First-principles data

HISS run on tetragonal Ti5WCo4(110) surface in P4/mmm, #123, 6.4 Å film finished: electron work function = 4.61 eV
vdW-DF-C09 run on YAuAgIn, film with its surfaces parallel to the (110) planes, about 10 Å thick, with Cd for the outermost Ag finished: electron work function = 3.72 eV